First-principles data

r2SCAN run on PbZrO3 (Amm2), -1.6% biaxial strain in the (001) plane finished: mean electron mass = 0.36 electron masses
PBE run on Ce2S2Te (P-3m1) (remark: without LO-TO splitting) finished: top optical phonon = 250 cm⁻¹
SevenNet-l3i5 (machine-learned potential) run on Sc2InN3 (I4/mmm) finished: bulk modulus = 185 GPa
PBE+D3(BJ) run on Mg2Br3I (P3m1), +3% uniaxial strain along [11-20] finished: mean transverse strain = -0.727 %
PBE+D3(BJ) run on MoSeTe (P-6m2) finished: density = 7.668 g/cm³, mean distance to the nearest neighbour = 2.624 Å, lattice constant a = 3.384 Å, lattice constant c = 13.21 Å, mean distance from the Mo site to its 6 nearest neighbours = 2.624 Å
vdW-DF-cx run on Ta4NBr (P4mm) (remark: doubtful: the k-mesh, or the interpolation on it, may be too coarse) finished: density of states within about 0.2 eV of the Fermi level = 0.598 states/eV per atom
PBE run on BiRuO3 (R3c) finished: volume = 12 Å³ per atom
PBEsol run on NbW2Si6 (C222) finished: density = 8.518 g/cm³, mean distance to the nearest neighbour = 2.543 Å, lattice constant a = 4.671 Å, lattice constant b = 8.038 Å, lattice constant c = 6.533 Å, mean distance from the Si site to its 10 nearest neighbours = 2.635 Å
PBE+D3(BJ) run on WMo3S7Te (P3m1), (0001) plane strained biaxially by -1% finished: calculated smallest direct gap = 1.090 eV
LDA+SOC run on TiVGe2 (Pmm2) finished: calculated band gap = 0.0 eV
vdW-DF-cx run on Pd2CdAl3 (Fmm2) finished: density of states within about 0.2 eV of the Fermi level = 0.402 states/eV per atom
PBEsol run on Ba2NbPbO6 (P4/mmm) finished: energy of formation = -2.4 eV per atom
PBEsol run on SnSiGe2 (R3m) finished: lattice constant a = 4.120 Å, lattice constant c = 20.27 Å, density = 4.882 g/cm³, mean distance to the nearest neighbour = 2.464 Å
r2SCAN run on Pb2Cd3ZnSe6 (P4/mmm), pressure: 0.5 GPa finished: change in volume = -0.842 %
PBEsol run on Ti2CO2 (I-4m2), pressure: 9 GPa finished: volume = 11 Å³ per atom
SevenNet-0 (machine-learned potential) run on FeSi-type RuSi (P213) finished: volume = 13 Å³ per atom